Compound, Symmetry, Case, Functional, Remark, Isotropic ²⁷Al HFCC [MHz], ²⁷Al dipolar hyperfine coupling b (A_∥ = a_iso + 2b) [MHz]
2H-aluminium nitride, -, "defect pair of an aluminum vacancy defect and a silicon atom occupying an aluminum lattice site (Vac_Al–Si_Al), charge -1, spin 1/2, about C1 symmetry, nucleus: Al with 4 N at 1.87 to 1.90 Å, 1.87 Å from the atom with the most spin, the higher in isotropic coupling's size of 2 such", DD-PBE0 on HSE06 geometries, the isotropic part lacks core polarization, -29.0, 1.06
alpha-aluminium oxide, -, "beryllium atom occupying an aluminum lattice site (Be_Al), charge 0, spin 1/2, about C1 symmetry, nucleus: Al with 6 O at 1.86 to 2.00 Å, 2.0 Å from the atom with the most spin", HSE06, the isotropic part lacks core polarization, -11.4, 0.92
α-quartz GeO2, P3121, "Al on Ge's site next to N on O's site, charge 0, spin 1, about C1 symmetry, nucleus: Al with 3 O at 1.70 to 1.71 Å and 1 N at 1.97 Å, part of the defect, 1.97 Å from the atom with the most spin", HSE06, the isotropic part lacks core polarization, -13.3, 1.31
anatase titanium(IV) oxide, I4_1/amd, "defect pair of interstitial hydrogen and an aluminum atom occupying a titanium lattice site (H_i–Al_Ti), charge +1, spin 1/2, about Cs symmetry, nucleus: Al with 6 O at 1.84 to 1.98 Å, part of the defect, 1.92 Å from the atom with the most spin", DD-PBE0 on HSE06 geometries, "a lower, rearranged state exists; the isotropic part lacks core polarization", -19.3, 1.12